{"formula": "Bi7Ta3O18", "sg": "C2/m", "case": "Mo substitutional on Ta", "xc": "the study of a defect in HSE06 (with r2SCAN's lattice and size correction)", "donor level below the CBM (HSE06) [eV]": 1.83, "HSE06 defect acceptor level above the VBM [eV]": 2.63, "HSE06 energy separation between the deepest defect level and the nearest band edge [eV]": 1.76}
{"formula": "La7Pb3O2", "sg": "Cmmm", "xc": "r2SCAN", "atomic volume [Å3/atom]": 27.4}